Computed values

Within MACE-MPA-0 (machine-learned potential), rhombohedral IGZO (InGaZnO$_{4}$) in R3m (-1% biaxial strain in the (11-20) plane) is found to have an energy difference ΔE with respect to the unstrained lattice of 1.658 meV per atom and a mean in-plane stress (negative in compression) of -2.161 GPa.
monoclinic Cl1 Hf1 S2 Tl1 in P2$_{1}$/m (+3% uniaxial strain along [010], other dimensions held) was studied in OFR2, where its energy difference ΔE with respect to the unstrained lattice equals 6.236 meV per atom and its uniaxial tensile stress (negative in compression) equals 2.655 GPa.
monoclinic Ga1 In1 S1 Se2 in Cc (-1.5% biaxial strain in the (010) plane) was studied in DFT (PBEsol), where its energy difference ΔE with respect to the unstrained lattice equals 2.500 meV per atom and its mean in-plane stress (negative in compression) equals -1.079 GPa.
LiBeAs in P4/nmm (+3% biaxial strain in the (100) plane, other dimensions held) was studied in DFT (PBEsol), where its energy difference ΔE with respect to the unstrained lattice equals 10.75 meV per atom and its mean in-plane stress (negative in compression) equals 3.876 GPa.
Within r²SCAN+rVV10, trigonal In2 N3 Sc1 in P$\bar{3}$m1 (-2.25% biaxial strain in the (0001) plane, other dimensions held) is found to have an energy difference ΔE with respect to the unstrained lattice of 21.22 meV per atom and a mean in-plane stress (negative in compression) of -12.55 GPa.
Within PET-MAD-S 1.6 (machine-learned potential), triclinic Ga2 S1 Se1 Te2 Zn1 in P1 (+0.8% biaxial strain in the (100) plane) is found to have an energy difference ΔE with respect to the unstrained lattice of 0.799 meV per atom and a mean in-plane stress (negative in compression) of 0.591 GPa.
trigonal Ga1 In2 Se2 Te1 in P3m1 (+0.8% uniaxial strain along [11-20]) was studied in r²SCAN+D3(BJ), where its energy difference ΔE with respect to the unstrained lattice equals 0.366 meV per atom and its uniaxial tensile stress (negative in compression) equals 0.488 GPa.
Si7C in Amm2 (+3.38% shear strain between [100] and [001]) was studied in Tersoff (force field), where its energy difference ΔE with respect to the unstrained lattice equals 4.613 meV per atom and its tangential stress equals 2.575 GPa.
Within PET-OMat-S (machine-learned potential), cristobalite-type aluminum phosphate in I$\bar{4}$ (-3% biaxial strain in the (001) plane, other dimensions held) is found to have an energy difference ΔE with respect to the unstrained lattice of 4.173 meV per atom and a mean in-plane stress (negative in compression) of -1.407 GPa.
Within DFT-LDA, orthorhombic cesium lead bromide (+1.2% uniaxial strain along [100]) is found to have an energy difference ΔE with respect to the unstrained lattice of 0.274 meV per atom and a uniaxial tensile stress (negative in compression) of 0.211 GPa.
Ca3CoC4 in C2/m (+1% biaxial strain in the (100) plane, other dimensions held) was studied in PET-OMat-S (machine-learned potential) (remark: doubtful: it relaxed to a cell whose proportions differ from the given one's by over 8%), where its energy difference ΔE with respect to the unstrained lattice equals 1.368 meV per atom and its mean in-plane stress (negative in compression) equals 1.358 GPa.
tetragonal Al1 Mg2 Na1 S4 in I$\bar{4}$2m (+2.4% biaxial strain in the (100) plane) was studied in r²SCAN+D3(BJ), where its energy difference ΔE with respect to the unstrained lattice equals 5.052 meV per atom and its mean in-plane stress (negative in compression) equals 1.478 GPa.
orthorhombic Hg1 P2 in Pna2$_{1}$ (-1.5% uniaxial strain along [001]) was studied in r²SCAN+D4+SOC, where its energy difference ΔE with respect to the unstrained lattice equals 1.101 meV per atom and its uniaxial tensile stress (negative in compression) equals -1.035 GPa.
monoclinic Cd1 Cu2 Ge1 Se3 Te1 in Cm (+1% uniaxial strain along [010], other dimensions held) was studied in DFT (r2SCAN), where its energy difference ΔE with respect to the unstrained lattice equals 0.747 meV per atom and its uniaxial tensile stress (negative in compression) equals 0.973 GPa.
ZrS3 in P21/m (-1% uniaxial strain along [100]) was studied in r²SCAN+D3(BJ), where its energy difference ΔE with respect to the unstrained lattice equals 0.712 meV per atom and its uniaxial tensile stress (negative in compression) equals -1.103 GPa.
tetragonal In3 Ru1 in P4$_{2}$/mnm (-2.4% biaxial strain in the (110) plane) was studied in DFT (r2SCAN), where its energy difference ΔE with respect to the unstrained lattice equals 15.15 meV per atom and its mean in-plane stress (negative in compression) equals -4.641 GPa.
orthorhombic C3 Si2 Zr1 in Imm2 (+3% uniaxial strain along [010], other dimensions held) was studied in DFT (PBEsol), where its energy difference ΔE with respect to the unstrained lattice equals 11.00 meV per atom and its uniaxial tensile stress (negative in compression) equals 9.523 GPa.
Within Stillinger-Weber (force field), hexagonal cadmium sulfide (-2% uniaxial strain along [11-20]) is found to have an energy difference ΔE with respect to the unstrained lattice of 3.350 meV per atom and a uniaxial tensile stress (negative in compression) of -2.177 GPa.
zinc-blende ZnSe in F$\bar{4}$3m (+3% uniaxial strain along [110]) was studied in PET-OMat-S+D3(BJ) (machine-learned potential), where its energy difference ΔE with respect to the unstrained lattice equals 4.529 meV per atom and its uniaxial tensile stress (negative in compression) equals 2.119 GPa.
Within EAM (force field), cubic Al2 Pd1 in Fm$\bar{3}$m (+2.25% shear strain between [110] and [001]) is found to have an energy difference ΔE with respect to the unstrained lattice of -1.265 meV per atom and a tangential stress of -0.961 GPa.
Within PET-OMAD-S (machine-learned potential), BeZn3Te4 in R3m (+6.75% shear strain between [1-100] and [0001]) is found to have an energy difference ΔE with respect to the unstrained lattice of 8.884 meV per atom and a tangential stress of 1.604 GPa.
Within PET-OMAD-S (machine-learned potential), rock-salt MgSe in Fm-3m (-4.5% uniaxial strain along [111], other dimensions held) is found to have an energy difference ΔE with respect to the unstrained lattice of 15.89 meV per atom and a uniaxial tensile stress (negative in compression) of -5.747 GPa.
rhombohedral ordered Si$_{0.3}$Ge$_{0.7}$ in R3m (+2% biaxial strain in the (0001) plane, other dimensions held) was studied in GAM, where its energy difference ΔE with respect to the unstrained lattice equals 8.423 meV per atom and its mean in-plane stress (negative in compression) equals 3.136 GPa.
SC16 gallium arsenide in Pa$\bar{3}$ (+2.25% biaxial strain in the (111) plane, other dimensions held) was studied in GFN1-xTB (tight binding), where its energy difference ΔE with respect to the unstrained lattice equals 8.296 meV per atom and its mean in-plane stress (negative in compression) equals 2.540 GPa.